With DFT (PBEsol), we obtain for wurtzite GaN with 16.7% Zn and 16.7% Si on the cation sublattice ((0001) film at 0% biaxial strain, one quasi-random Ga32Zn8Si8N48 cell, single domain) (remark: not checked against measurements) a piezoelectric stress coefficient e33 of 0.72 C/m², a piezoelectric stress coefficient e31 of -0.42 C/m², a piezoelectric stress coefficient e15 of -0.29 C/m² and an e31,eff of a substrate-clamped thin film of -0.60 C/m².
With DFT (PBEsol), we obtain for tetragonal (P42/nmc) HfO2 with Y on 12.5% of the cation sites and Ta on 12.5% of the cation sites (stress-free, one quasi-random Hf24Y4Ta4O64 cell) (remark: not checked against measurements; the tetragonal cell is distorted, and is tetragonal only on average) an ε∞ (mean) of 5.18.
With ωB97X-D3(BJ), we obtain for SiCl(CH₃)₃ + Si₂H₆ → SiH(CH₃)₃ + SiH₃SiH₂Cl (gas-phase ligand exchange) an entropy of activation at 298 K and 1 bar (singlet pathway, from separated reactants) of -155.1 J/(mol K) and a zero-point energy of the singlet transition state relative to the separated reactants of 6.7 kJ/mol.
With r2SCAN meta-GGA, we obtain for an O atom (bonded to 1 In, 1 Ga and 1 Zn; to 1 In, 1 Ga and 2 Zn without the defect; 3.89 Å from the defect) at an O vacancy holding one H (charge -1; as H on metal; the missing O was bonded to 1 In, 1 Ga and 2 Zn; nearest metals Zn at 1.9 Å, Zn at 2.1 Å, In at 2.7 Å, Ga at 2.7 Å and Zn at 3.1 Å) in InGaZnO₄ in the amorphous state (remark: not checked against measurements; a learned potential made the glass; metals trap two of the electrons, and in HSE06 such forms are almost never as stable as charge +1; without the cell's charged background, about 0.2 eV higher per unit of positive charge; with the core hole its sign may differ) an initial-state O 1s core-level binding energy shift relative to the O average in the defect-free film of -0.52 eV and an O 1s binding energy shift in the initial-state approximation, relative to the same atom without the defect of -0.39 eV.
Calculations on an oxygen interstitial defect (Oᵢ) in gallium nitride (charge -1, spin 1/2, about Cs symmetry, nucleus: Ga with 5 N at 1.97 to 2.27 Å, 2.27 Å from the atom with the most spin) with HSE06 hybrid DFT (remark: this charge is never the stable one; the isotropic part lacks core polarization) yield a ⁶⁹Ga principal hyperfine coupling constant (smallest in magnitude) of -83.6 MHz, a ⁶⁹Ga A-tensor eigenvalue of intermediate magnitude of -102 MHz and a gallium-69 hyperfine parameter along the principal axis of strongest coupling of -103 MHz.
Calculations on a vacuum-separated Hf₀.₅Zr₀.₅O₂ (101) slab containing 8 cation planes and constructed from the non-centrosymmetric orthorhombic structure (space group Pca2_1) (polar axis c, Hf and Zr in alternate planes, 1×2 cell, with 3 × (OH⁻ added on the positive face and H⁺ added on the negative face) per 74 Å² cell) with r²SCAN+rVV10 (remark: not checked against measurements) yield a total energy of the corresponding bulk phase relative to the bulk m-phase (P21/c) of 38.7 meV per cation.
With scalar-relativistic r²SCAN, we obtain for an isolated pair of neutral Y and Pd atoms (lowest electronic state found) an E_HOMO at R = 0.7 Å of -3.18 eV, an E_HOMO at R = 0.8 Å of -3.08 eV, an E_HOMO at R = 0.9 Å of -2.89 eV, an E_HOMO at R = 1 Å of -2.89 eV, an E_HOMO at R = 1.1 Å of -2.92 eV and an E_HOMO at R = 1.2 Å of -2.92 eV.
With harmonic transition-state theory on r²SCAN+rVV10//rev-vdW-DF2, we obtain for splitting of CH₂NC* into co-products CH₂* and CN* on the (110) face of molybdenum (remark: the same calculation in rev-vdW-DF2 missed its lab check on barriers) a log₁₀ of the forward rate constant kf (s⁻¹) at 200 °C of 7.0, a log₁₀ of the forward rate constant kf (s⁻¹) at 300 °C of 8.1, a log₁₀ of the forward rate constant kf (s⁻¹) at 400 °C of 8.8 and a log10 of the backward rate constant in site⁻¹ s⁻¹ at 300 °C and unit coverages of -5.7.
Calculations on a Cl atom (in C3H7Cl2Si; bonded to Si; one of 2 alike) of the adsorbed product of the step N-H* + Si(nPr)Cl3 → N-Si(nPr)Cl2* + HCl on (0001) surface of β-Si₃N₄ with NH₂ and NH coverages of 6.0 and 6.0 nm⁻² (coverage 0.67 per nm²) with HSE06 ΔSCF on r²SCAN+rVV10 geometries (remark: its lab check passed, but had no case like this; the product may have lower forms) yield a Cl 2p3/2 BE (vs. E_vac of the adsorbate-free surface, one-point calibration to experiment) of 203.97 eV.
Calculations on a surface Ru atom (bonded to 6 Al and 4 Ru, and to C and Al of the adsorbate; 0.2 Å above the adsorbate-free surface's top heavy atom) beside intact adsorbed AlMe2Cl on bare RuAl(110) (coverage 1.00 per nm²) with r²SCAN+rVV10 (remark: at best metastable, as a reacted form is lower) yield a Ru-Al bond length (min) of 2.57 Å, a distance from Ru to its farthest bonded Al neighbor of 2.72 Å, a minimum bond distance r_min(Ru–Ru) of 2.93 Å, a Ru-Ru bond length (max) of 3.12 Å, a Ru(surface)-C(adsorbate) bond distance of 2.35 Å and a Ru(surface)-Al(adsorbate) bond distance of 2.51 Å.
With r²SCAN+rVV10, we obtain for the etch step (*Ge)SiCl3 → *GeCl + SiCl2(g) (SiCl2 leaving; once the site has reacted with 2 Cl2; Ge in place of two of the site's Si neighbours) on Cl-terminated Si(100)-(2×1), one Cl per dimer atom (1.18 nm² cell) (remark: includes the strain of a crowded layer) a Ge-Cl separation at the saddle point (bond formed in the reaction) of 2.42 Å, an interatomic Si-Cl distance in the activated complex (bond cleaved by the reaction) of 3.10 Å, an interatomic Si-Ge distance in the activated complex (bond cleaved by the reaction) of 2.89 Å and a lower bound on the imaginary-mode wavenumber of the transition state of 63 1/cm.
Calculations on planar-constrained hexagonal h-GaN with 8.33% of the cations replaced by Lu (clamped to the wurtzite phase's (0001) plane at +2% biaxial strain, one quasi-random Ga44Lu4N48 cell) with DFT (PBEsol) (remark: not checked against measurements) yield a lattice parameter a of 3.290 Å and a unit-cell dimension along the c axis of 4.867 Å.
Calculations on the reaction Si-O + CH3OH → Si-OCH3 + H-O of one molecule with one Si-O bond in SiO₂ in the amorphous state (at one 1.61 Å bond picked as typical, with the attacked Si bonded to 4 O, and the leaving O to 2 Si at an angle of 158° to the bond) with r²SCAN on r²SCAN+rVV10 geometries (remark: not checked against measurements; a learned potential made the glass) yield an energy of the unreacted molecule adjacent to the bond vs. the isolated molecule and guest-free glass of 0.02 eV.
With r²SCAN-D4/SMD//B3LYP-D4, we obtain for Ge-Ge bond cleavage by HCl in the germanium cluster model Ge(GeH₃)(OH)₂-GeH₃ in water (3 further explicit waters, etchant at 1 mol/L, its parts already together, direct path with no adduct) (remark: this method missed its lab check) a relative Gibbs energy of the pre-reactive complex (25 °C, separated reactants as zero) of 4.7 kJ/mol, a free energy of TS1 (forming Ge-Cl, breaking Ge-Ge) relative to isolated reactants at 25 °C of 123.7 kJ/mol, a ΔG(separated reactants → intermediate) at 25 °C, with the bond cleaved and a new substituent on the central atom of 115.0 kJ/mol and a Gibbs free energy of the product complex relative to the separated reactants at 25 °C of -4.0 kJ/mol.
Calculations on the gas-phase reaction e + MoO₂I → MoOI + O⁺ + 2e with PBE0-D3(BJ)//ωB97X-D3(BJ) (remark: not checked against measurements) yield a thermochemical onset at 0 K of 19.85 eV.
Calculations on the Hf(OH)₃-OHf(OH)₃ cluster model of HfO₂ at the second transition state of hafnium–oxygen bond scission by HF₂⁻ in aqueous medium (2 further explicit waters, etchant at 1 mol/L, a path on which the metal first binds the new group; at this point: H transfer) with B3LYP-D4/C-PCM yield a d(Hf–O) for the bond to the leaving group of 2.148 Å and a magnitude of the unstable-mode frequency of 226 1/cm.
Calculations on butylphosphonic acid adsorbed on AlN(0001) with θ(NH₂) = 0.75 and θ(NH₃) = 0.25 per top-layer Al atom (1.00 nm² cell) with transition-state theory on rev-vdW-DF2//r²SCAN+rVV10 (remark: not checked against measurements; the polar slab has an unscreened field) yield an Ea(molecular desorption, 250 °C) in the Arrhenius rate law of 0.88 eV, a base-10 logarithm of the rate constant for desorption of the intact molecule in s⁻¹ at 150 °C of 9.6, a base-10 logarithm of the rate constant for desorption of the intact molecule in s⁻¹ at 250 °C of 11.6 and a base-10 logarithm of the rate constant for desorption of the intact molecule in s⁻¹ at 350 °C of 12.9.
With r2SCAN meta-GGA, we obtain for an O atom (bonded to 3 In and 1 Zn; 3.59 Å from the defect) at interstitial H (charge -1; as a hydroxyl; nearest metals In at 2.5 Å, Zn at 2.7 Å, In at 2.7 Å, In at 2.8 Å and Zn at 3.1 Å) in a-In–Ga–Zn–O with cation ratio In:Ga:Zn = 3:1:1 (remark: not checked against measurements; a learned potential made the glass; it may ionize in a larger cell; metals trap two of the electrons, and in HSE06 such forms are almost never as stable as charge +1; without the cell's charged background, about 0.2 eV higher per unit of positive charge; with the core hole its sign may differ) an initial-state O 1s core-level binding energy shift relative to the O average in the defect-free film of -0.12 eV and an O 1s binding energy shift in the initial-state approximation, relative to the same atom without the defect of -0.02 eV.
Calculations on gaseous InC9H23N2O in the saturated vapor over solid In2(C7H17N2O)2(Me)4 (C7H17N2O has SMILES CN(C)CC([O-])CN(C)C) (molecular crystal, space group P-1, 1 formula unit per primitive cell, an ordered model of a disordered crystal) with PBE0-D4//rev-vdW-DF2 (remark: the same calculation in rev-vdW-DF2 missed its lab check on differences between like compounds; melting and decomposition are ignored; this method overstates metal-organics' vapor pressures, on average over tenfold; a very soft mode may overstate the entropy and pressure) yield a vapour-phase mole fraction at the temperature where the vapour pressure reaches 1 Torr of 0.00028.
Calculations on adsorbed CH₃C(O)₂CHC(CH₃)O on Rh(211) with rev-vdW-DF2 (remark: this method missed its lab check) yield a formation energy (gas-phase references: CH₄, H₂O, H₂) of 4.52 eV.
Calculations on an O atom (bonded to 2 Ga and 1 Zn; 3.51 Å from the defect) at interstitial H (charge -1; as a hydroxyl; nearest metals Ga at 2.4 Å, In at 2.7 Å, In at 2.8 Å, Ga at 3.1 Å and Zn at 3.4 Å) in a-In–Ga–Zn–O with cation ratio In:Ga:Zn = 1:3:2 with r2SCAN meta-GGA (remark: not checked against measurements; a learned potential made the glass; metals trap two of the electrons, and in HSE06 such forms are almost never as stable as charge +1; without the cell's charged background, about 0.2 eV higher per unit of positive charge; with the core hole its sign may differ) yield an initial-state O 1s core-level binding energy shift relative to the O average in the defect-free film of 0.17 eV and an O 1s binding energy shift in the initial-state approximation, relative to the same atom without the defect of 0.12 eV.
Calculations on the gas-phase dissociative electron attachment e⁻ + IrH(CO)4 → IrH(CO)3⁻ + CO with ωB97M-V//ωB97X-D3(BJ) (remark: not checked against measurements) yield a thermochemical onset at 0 K of -0.19 eV.
Calculations on the IDB* configuration of the (101̄0) inversion domain boundary in indium nitride (P6₃mc) (under 2% compressive biaxial strain in the plane, repeated every 32 Å) with r2SCAN meta-GGA (remark: not checked against measurements; a shift away from the gap comes only from the repetition) yield a calculated bandgap narrowing of -0.001 eV, a valence band maximum relative to that of the perfect crystal of 0.006 eV and a CBM shift relative to the perfect crystal of 0.007 eV.
With DFT (PBEsol), we obtain for a single Ir adatom at an Mn-substituted A-type step of Ir(111), with every second edge atom replaced by Mn (remark: the adatom is metastable, as it's lower once it enters or rearranges the surface; the added element's arrangement is assumed) an E_step − E_terrace (adatom at the lower step edge) of -1.541 eV.
Calculations on a surface Ru atom (bonded to 2 H and 9 Ru; level with the adsorbate-free surface's top heavy atom; one of 3 alike) beside reacted CH3 (turned into CH4 (with H from the slab, with no bond to the surface)) on Ru(0001)-(1×1)-H with H in all fcc hollows (coverage 0.99 per nm²) with r²SCAN on r²SCAN+rVV10 geometries (remark: other products may be lower) yield a ground-state QTAIM charge of Ru of 0.13 e and a Bader charge on Ru in the core-hole state, including the charge of the hole of -0.18 e.
With ωB97M-V//ωB97X-D3(BJ), we obtain for the gas-phase ion-pair formation e⁻ + FeCpH(CO)2 → FeCpH(CO)⁻ + CO⁺ + e⁻ (remark: not checked against measurements) a thermochemical onset at 0 K of 14.71 eV.
Calculations on the gas-phase reaction Ir(acac)3 + NH3 → Ir(NH2)(acac)2 + Hacac (acac: acetylacetonato) with r²SCAN-D4//PBE0-D3(BJ) (remark: not checked against measurements) yield a ΔrH(298 K) of 134.5 kJ/mol.
With r²SCAN+rVV10, we obtain for Ca:HfO₂ in the antipolar Pbca phase, 3.12 cation% Ca, with compensating V_O on 1.56% of O sites (clamped to the polar phase's (111) plane at +2% biaxial strain, in its own lowest orientation, one quasi-random Hf31CaO63 cell) an average Bader charge of Ca of 1.59 e, an average Bader charge of Hf of 2.73 e and an average Bader charge of O of -1.37 e.
Calculations on the gas-phase ligand exchange Nb((CH3)3CN)(N(CH3)2)3 + BH3 → NbH((CH3)3CN)(N(CH3)2)2 + BH2N(CH3)2 with ωB97M-V//ωB97X-D3(BJ) (remark: not checked against measurements) yield a reaction enthalpy ΔHr (298 K) of -83.7 kJ/mol, a molar Gibbs energy change on reaction at 100 °C and a pressure of 1 bar of -97.2 kJ/mol, a molar Gibbs energy change on reaction at 200 °C and a pressure of 1 bar of -101.3 kJ/mol, a molar Gibbs energy change on reaction at 300 °C and a pressure of 1 bar of -105.3 kJ/mol and a molar Gibbs energy change on reaction at 400 °C and a pressure of 1 bar of -109.4 kJ/mol.
Calculations on P21/c ZrO₂ with 3.12% of the cations replaced by Sc and 3.12% by V (stress-free, one quasi-random Zr30ScVO64 cell) with DFT-LDA yield a ⟨ε^S⟩, static relative permittivity of 20.7, a smallest principal static relative permittivity, strain-clamped of 16.5, an intermediate principal static κ at fixed strain of 21.9 and a greatest principal value of the static relative permittivity tensor at zero strain change of 23.9.
Calculations on the gas-phase dissociation GaMeI2⁺ → GaI2 + CH3⁺ with ωB97M-V//ωB97X-D3(BJ) (remark: not checked against measurements) yield an energy change on dissociation at 0 K of 3.72 eV.
Calculations on polar Pca2₁ HfO₂ containing La on 6.25% of cation sites together with compensating O-site vacancies on 1.56% of O sites ((001) film at -3% biaxial strain, one quasi-random Hf30La2O63 cell) with r2SCAN meta-GGA (remark: not checked against measurements) yield a lattice parameter a of 5.123 Å, a lattice constant b of 4.905 Å and a unit-cell dimension along the c axis of 5.215 Å.